Calculated properties

r²SCAN+rVV10 predicts that the reaction Si-N + HBr → Si-Br + H-N of one molecule with one Si-N bond in SiOCN glass (H atomic fraction 11%, model stoichiometry Si40O40N18C10H14) (at one 1.78 Å bond picked as typical, with the attacked Si bonded to 1 O, 2 N and 1 C, and the leaving N to 3 Si at angles of 109° and 126° to the bond) (remark: this method missed its lab check on reaction energies; the glass is a bond-switching model; the attacked bond doesn't fully break) has an energy of reaction from the separated gas molecule and glass, negative when energetically favored of 0.70 eV.

HSE06-D3//r²SCAN+rVV10 gives WCl5/a-HfO2 (6.7 F nm⁻²) (coverage 0.84 per nm², intact) (remark: not checked against measurements; one small patch, and a learned potential made the glass; the surface is metastable, as it has a lower form; a bond of the surface opens) an adsorption energy E_ads (negative = exothermic) of -2.29 eV.

PBE0-D3(BJ) on r²SCAN+rVV10 geometries gives the reaction Hf-O + CH3OH → Hf-OCH3 + H-O of one molecule with one Hf-O bond in amorphous HfSiO4 network (at one 2 Å bond picked for a low transition state, with the attacked Hf bonded to 6 O, and the leaving O to 1 Si and 1 Hf at an angle of 164° to the bond) (remark: barely checked against measurements; a learned potential made the glass; other bonds change too; probably about 0.2 eV too low, to judge by coupled cluster on molecules; the search is unsure in glasses with a metal; includes the molecule's move from another atom, where it may react more easily) an E_act with respect to the molecule's most favorable state next to the bond of 0.41 eV.

PBEsol predicts that Nb-for-Hf substitution in a monoclinic HfO2(010) stack with Mo(110) electrodes on both sides (2.4 Å from the electrode's outer plane at interface 1, at a site bonded to 1 Mo + 5 O, 9.4×10¹³ per cm²) (remark: one site in one model; includes another atom's leaving its site; not checked against measurements) has a formation energy at the electrode's Fermi level (against bcc Nb and hcp Hf) of 2.19 eV.

HSE06 predicts that Ti at the Hf position (Ti_{Hf}) in ordered Hf0.5Zr0.5O2 [Cmmm, No. 65] (remark: less sure for a partly filled d or f shell; the carriers may be the host's own; a charge may not be stable; the host's gap may be too narrow; this method missed its lab check) has a (-/2-) charge transition level below the CBM of 0.32 eV.

r²SCAN with half a core hole gives an O atom (neighbours In at 2.09 Å (which has 5 O), In at 2.12 Å (5 O), In at 2.15 Å (4 O); 2.46 Å from the defect) at an O vacancy (charge 0; the missing O was bonded to 3 In; nearest metals In at 1.7 Å, In at 1.9 Å, In at 2.0 Å, Zn at 3.1 Å and Zn at 3.4 Å) in InGaZnO4 in a low-density amorphous state at 4.75 g/cm³ (1 eV broadening, energy scale calibrated to ZnO's measured peak) (remark: not checked against measurements; a learned potential made the glass) a X-ray absorption cross-section σ at O K-edge peak 1 of 4 of 1.04 Mb, an O K-edge XANES peak height (absolute cross section, 2nd of 4 peaks) of 0.81 Mb, an O K-edge XAS peak height (absolute cross section, 3rd of 4 peaks) of 0.72 Mb and an O K-edge NEXAFS peak height (absolute cross section, 4th of 4 peaks) of 0.69 Mb.

PBEsol ΔSCF on r²SCAN+rVV10 geometries predicts that a C atom (bonded to H and 2 C, and to Ir of the surface; C-C 1.45 to 1.50 Å, C-surface Ir 2.18 Å) of intact adsorbed Ir(acac)3 on clean Ir(111) (coverage 0.63 per nm²) (remark: its lab check passed, but had no case like this) has a C 1s core-level binding energy relative to EF (calibrated against one experimental peak) of 283.92 eV.

rev-vdW-DF2 gives gaseous Os2(C5Me5)2H4 (from the crystal with space group P2/c, 2 formula units per primitive cell) a molecular dipole moment of 1.84 D, a d_avg(Os–C) of 2.210 angstrom and a mean Os···Os distance of bridged pairs of 2.446 angstrom.

HSE06 predicts that B_i in a supercell of a-Al2O3 between TiN(001) electrode slabs with an added 5.2 O per nm² (2.5 Å from the electrode's outer plane at interface 1, 8.6×10¹³ per cm²) (remark: one site in one model) has a defect-to-electrode electron transfer (Bader charge analysis) of 1.07 and a charge state of the B atom by Bader charge partitioning of 2.42 e.

r²SCAN-D4//ωB97X-D3(BJ) gives the gas-phase addition step Nb((CH3)3CN)(N(CH3)2)3 + HI → Nb((CH3)3CNH)(N(CH3)2)3I (remark: not checked against measurements) an enthalpy of reaction at 298 K of -130.6 kJ/mol.

ωB97X-D3(BJ) predicts that the reactant complex of the gas-phase ligand exchange GaH(CH3)2 + BH3 → GaH2(CH3) + BH2CH3 (singlet) has a d(B–C) for the bond formed by the reaction of 3.50 angstrom and a B-C Mayer bond order (bond formed by the reaction) of 0.00.

r2SCAN gives amorphous TaC with one Ta atom replaced by Hf (mean over sites) (remark: a learned potential made the glass) a net Bader charge of Hf of 1.75 e, a volume of the Bader basin of Hf of 12.8 Å^3, a μ(Hf) of 0 μ_B and a shortest interatomic distance from Hf of 2.24 angstrom.

optB86b-vdW on r²SCAN geometries gives Ga at the Co position (Ga_{Co}) in CoSi2 [Fm-3m, No. 225] (remark: not checked against measurements) a defect formation energy of dissolved Ga, chemical potentials fixed by bulk Ga and bulk Co of 2.32 eV.

HSE06 gives a defect pair of a vacant Si site and As at the Si position (Va_{Si}–As_{Si}) in 4H-SiC (in its lowest form at each charge) (remark: not checked against measurements) a ΔV_rel (q = -2, EF = EV) of 5.9 Å^3, a relaxation volume in charge state -2 with the Fermi level at the conduction band minimum of 5.1 Å^3, a slope of defect formation energy vs. (001) biaxial tensile strain, charge state -2, Fermi level at VBM of -79 meV/%, a strain sensitivity of the defect formation energy under [100] uniaxial tensile stress, signed minimum over orientations (q = -2, Fermi level at VBM) of -60 meV/% and a max. dE_f/dε over orientations (uniaxial stress ∥ [100], tensile ε > 0, q = -2, EF = E_VBM) of -13 meV/%.

r²SCAN with half a core hole gives an O atom (neighbours Ga at 1.86 Å (which has 4 O), Zn at 1.86 Å (4 O), In at 2.18 Å (6 O)) in amorphous In-Ga-Zn oxide (In:Ga:Zn = 3:1:2) (defect-free, quenched sample 6, 1 eV broadening, energy scale calibrated to ZnO's measured peak) (remark: such values missed their lab check; a learned potential made the glass) an onset energy of the oxygen K-edge NEXAFS spectrum at the 0.25 Mb level of 531.97 eV, an O K-edge XAS centroid (528–548 eV) of 538.75 eV, a photon energy of the 1st of 4 absorption maxima at the oxygen K edge of 534.5 eV, a photon energy of O K-edge absorption peak 2 of 4 of 538.0 eV, an O K-edge XANES peak position (peak 3 of 4) of 540.4 eV and an O K-edge XAS peak position (4th of 4 peaks) of 543.3 eV.

unimolecular rate theory on r²SCAN-D4//PBE0-D3(BJ) predicts that gaseous CH2CHNCCH2 (10 Pa in 100 Pa of N2) (remark: the same calculation in ωB97M-V missed its lab check on main-group rates; faster routes may be missing) has a log10 of an upper bound on the summed rates of all one-step unimolecular decomposition channels in s⁻¹ at 100 °C of -18.3, a log10 of an upper bound on the summed rates of all one-step unimolecular decomposition channels in s⁻¹ at 200 °C of -10.7, a log10 of an upper bound on the summed rates of all one-step unimolecular decomposition channels in s⁻¹ at 300 °C of -6.0, a log10 of an upper bound on the summed rates of all one-step unimolecular decomposition channels in s⁻¹ at 400 °C of -2.9 and a temperature at which the upper bound on the total single-step unimolecular decomposition rate constant reaches 0.01 s⁻¹ of 435 °C.

ωB97M-V//ωB97X-D3(BJ) gives the gas-phase dissociation NbF5(NCMe)⁻ (in loosely held pieces) → NbF5⁻ + MeCN (NCMe: acetonitrile) (remark: not checked against measurements; the ion may have a lower form) a 0 K dissociation energy of 0.52 eV.

a mean-field microkinetic model on optB88-vdW//rev-vdW-DF2 (worse than guessing on published processes) predicts that the MoCl4/CH3OH thermal ALD process for Mo on Mo(111) (doses: 10 Pa for 2 s then 100 Pa for 10 s, with 5 s purges) (remark: this model missed its lab check; saturation is unsure, as dense layers rebuild the surface; no growth of Mo, with solid C favoured; that may be false, as this functional puts deposition too far uphill) has a net GPC (Mo, 300 °C) of 0.076 atoms/nm².

r2SCAN gives C bound to the B vacancy in TaB2 [P6/mmm, No. 191] (C next to 3 B) (remark: not checked against measurements; the real crystal is probably full of vacancies, unlike this ideal one) a vacancy trapping energy of interstitial carbon neglecting zero-point energy (positive when trapping is favorable) of 2.21 eV and an E_bind(C_i–vacancy) incl. ZPE (attraction positive) of 2.26 eV.

LDA predicts that AbbA CbA stacking of HfSSe (Se-Hf-S, bottom to top) on GaSe (sites lettered from the bottom, anions in capitals, strained to a common lattice) (remark: not checked against measurements) has a VB edge position relative to E_vac on the upper side of -5.834 eV and an E_CBM − E_vac (top side) of -5.258 eV.

r²SCAN+rVV10//rev-vdW-DF2 gives the elementary step *SiFN(CH3)2 → *SiN(CH3)2 + *F on the Si/Ti-terminated (131) facet of TiSi2 (C54 structure, a < b < c) (remark: the same calculation in rev-vdW-DF2 missed its lab check) a forward barrier Ea,fwd, referenced to the adsorbed reactant of 0.16 eV.

harmonic transition-state theory on optB88-vdW//rev-vdW-DF2 gives the reaction Ru(EtCp)(dmpd)* → Ru(cyclo[C(CH2CH3)CCHCHCH])(dmpd)* + H* on Ru(10-15) precovered with 1.2 dmpd per nm² (1.69 nm² cell, dmpd: 2,4-dimethylpentadienyl) (remark: the same calculation in rev-vdW-DF2 missed its lab check on clean surfaces' barriers; may be too fast, as any rise to the separated fragments isn't counted) a log10 k_fwd (s⁻¹) at 200 °C of 10.8, a log10 k_fwd (s⁻¹) at 300 °C of 11.1, a log10 k_fwd (s⁻¹) at 400 °C of 11.4 and a log10(reaction probability per collision from the gas) at 300 °C, site blocking by the layer ignored of 0.0.

LAK ΔSCF on r²SCAN geometries gives an In atom (neighbours O at 2.05, 2.11, 2.12, 2.19, 2.20 and 2.38 Å; nearest metal In at 3.07 Å) in amorphous In-Ga oxide (In:Ga = 1:2) (defect-free, quenched sample 4) (remark: not checked against measurements; a learned potential made the glass) a ΔEB(In 3d) with respect to the pristine-film In average of -0.40 eV.

r2SCAN gives B on Ge's site next to a vacancy of Si in zinc-blende SiGe [F-43m] (an ordered alloy, charge +1, C3v symmetry, local vibrational mode: the 4th highest of 4, 2-fold degenerate, in a phonon gap) a kinetic energy fraction of the mode localised on the largest contributor of the 3 Si neighbours at 2.04 Å from the defect B of 0.16, a mode KE fraction on one Si at 2.04 Å from defect B (2nd highest of 3 values) of 0.16, a mode KE fraction on one Si at 2.04 Å from defect B (3rd highest of 3 values) of 0.15, a kinetic energy distribution (KED) fraction for the B atom in the defect of 0.11, a squared amplitude of the normalised mass-weighted eigenvector on a nearby Ge atom (highest value among 6 such atoms) of 0.04 and a mode kinetic energy fraction on the 2nd-largest contributor of 6 nearby Ge atoms of 0.04.

r2SCAN gives an O atom (bonded to 4 In at 2.06 to 2.39 Å) in amorphous form of In2O3 (defect-free, quenched sample 6) (remark: such values missed their lab check; a learned potential made the glass) a C_Q (e²qQ/h) of ¹⁷O of -1.64 MHz and an electric-field-gradient (EFG) asymmetry η of 0.25.

binary-encounter-Bethe (BEB) theory on Hartree-Fock orbitals with an ωB97M-V threshold gives gaseous MnO (name: manganese monoxide) (remark: not checked against measurements; its ionization threshold is unsure) a peak electron-impact TICS of 5.17 Å².

r2SCAN gives an O atom (bonded to 4 In; 3.86 Å from the defect) at an O vacancy (charge 0; the missing O was bonded to 2 In and 1 Ga; nearest metals In at 1.9 Å, In at 2.1 Å, Ga at 2.2 Å, In at 3.6 Å and In at 3.6 Å) in amorphous In-Ga-O with In:Ga = 2:1 (remark: such values missed their lab check; a learned potential made the glass; it may ionize in a larger cell; the sign means little, as η is near 1) a C_Q (e²qQ/h) of ¹⁷O of -1.65 MHz and an electric-field-gradient (EFG) asymmetry η of 0.96.

PBE0-D4//rev-vdW-DF2 predicts that solid Y(hmds)(C5Me5)2 (molecular crystal, space group P-3, 6 formula units per primitive cell, hypothetical packing copied from the La analogue) (remark: the same calculation in rev-vdW-DF2 missed its lab check on differences between like compounds) has a sublimation energy at 0 K without ZPE of 119.5 kJ/mol, an enthalpy of sublimation at 298 K, estimated as the static sublimation energy minus 2RT of 114.5 kJ/mol and a D4 dispersion correction to the static sublimation energy of 147.2 kJ/mol.

r²SCAN+rVV10 predicts that a surface O atom (bonded to 2 La, and to Al of the adsorbate; 0.1 Å below the adsorbate-free surface's top heavy atom; one of 2 alike) beside the adsorbed product of the step O-H* + O-AlMeCl* → (O)2AlCl* + CH4 (earlier: AlMe2Cl monomer binds at O-H and loses Me as CH4) on hydroxylated (0001) slab of hexagonal La2O3 (OH coverage: 10.0 nm⁻²) (coverage 0.83 per nm²) (remark: one of several forms of this termination; the surface is metastable, as it has a lower form; the product may have lower forms) has a min. O-La bond distance of 2.39 angstrom, a longest O-La bond distance of 2.48 angstrom and a surface–adsorbate O–Al bond length of 1.74 angstrom.

PBEsol ΔSCF on r²SCAN+rVV10 geometries gives a C atom (bonded to H and 2 C; one of 3 alike) of intact adsorbed pyridine on bare zinc-blende ZnS(110) (coverage 0.82 per nm²) (remark: not checked against measurements; less sure, as electrons probably drifted into a level that the hole pulls down) a shift in C 1s binding energy relative to C with H and 2 C neighbours in gas-phase pyridine, averaged over 3 such atoms of -0.08 eV.

r²SCAN on r²SCAN+rVV10 geometries gives a surface Si atom (bonded to H and 3 Si; 1.5 Å below the adsorbate-free surface's top heavy atom) beside reacted SiH3(NiPr2) (split into C6H16FNSi (with F from the slab, with no bond to the surface) and H (on Si)) on dimerized Si(100) (2×1) with a monolayer of F, one on each dimer atom (coverage 0.85 per nm²) (remark: other products may be lower) a ground-state QTAIM charge of Si of 0.81 e.

rev-vdW-DF2 predicts that the reaction Rh(EtCp)(chd)* → Rh(chd)* + (EtCp)* on Rh(111) precovered with 1.3 (EtCp) per nm² (1.57 nm² cell, chd: 1,3-cyclohexadiene) (remark: this method missed its lab check on clean surfaces' barriers; the path may rise further; only an estimate, as no saddle converged) has a forward barrier Ea,fwd, referenced to the adsorbed reactant of 0.50 eV.